DFT-r2SCAN gives Ba3Bi2(PO4)4 (C2/c) an energy above hull of 0.0 meV/atom, a cohesive energy of 5.44 eV/atom, a density of 5.43 g/cm³ and a formation energy with spin-orbit coupling of -2.613 eV/atom.
DFT-r2SCAN predicts that Li₂ScPuSe₄ (P2/m) has an electron effective mass of 15.00 m_e.
DFT-r2SCAN predicts that Sr2(HF)2(HF2)2(PF6)F (P4122) has a gap slope with pressure of 94.9 meV/GPa, a calculated gap slope with log volume of -3.38 eV, a calculated least direct gap slope with log volume of -3.38 eV and a hydrostatic bulk modulus of 35.6 GPa.
DFT-r2SCAN gives ThHg₃ (P6₃/mmc) a bulk modulus of 82 GPa.
DFT-r2SCAN predicts that La₂MgIr₄P₃ (P4̄m2) has a formation energy of -1.00 eV/atom.
DFT-r2SCAN gives Ba3Ga2GeSi (Imm2) a formation energy of -0.62 eV/atom.
DFT-r2SCAN predicts that ordered LiMg₀.₂₅Cd₀.₇₅ (P4̄m2) has a states at the Fermi level per eV per atom of its element (Cd 4d) of 0.004.
DFT-r2SCAN gives NiRh₃Pt₄ (C2/m) a nearest neighbours (Ni–Pt) of 2.66 Å, a nearest neighbours (Rh–Pt) of 2.68 Å and a nearest neighbours (Rh–Rh) of 2.72 Å.
DFT-HSE06 predicts that NaGaH₃BP₂O₁₀ (C2/c) has a calculated band gap of 7.31 eV.
DFT-r2SCAN predicts that Na₂RhCuH₆ (P3̄m1) has a field gradient Vzz (Cu) of -10.9 ×10²¹ V/m², a field gradient's asymmetry (Cu) of 0.00, a quadrupole coupling size (Cu) of 57.9 MHz, a highest NQR line (Cu) of 28.9 MHz, a field gradient Vzz (H) of 0.88 ×10²¹ V/m² and a field gradient's asymmetry (H) of 0.22.
DFT-r2SCAN predicts that MoAl₃ (C2/m) (remark: metallic, and in good metals electrons carry most of the heat) has a bulk over shear modulus of 1.37, a longitudinal sound speed of 7.71 km/s, a transverse sound speed of 4.69 km/s, a mean sound speed of 5.18 km/s, a Debye temperature of 626 K and a minimum lattice thermal conductivity of 1.6 W/(m K).
DFT-r2SCAN gives Mg₈RhGe₂ (C2/m) an interband ε2 (3 eV) of 19 and an interband ε2 (5 eV) of 4.3.